When AsO$_2$(H$_3$SiO$_4$)$_2$⁻ (aq) (tetrahedral, singlet, ligand bound by 2 O, protonated at O ×6; ligand, in any protonation state: silicate) is calculated with B3LYP-D4/C-PCM with 12 explicit outer waters, the As–O(ligand) distance (mean) is 1.752 Å, the average arsenic–oxo bond length is 1.659 Å, the no. of H-bonds donated to outer H₂O is 5 and the H-bond count with outer waters (solute as acceptor) is 10.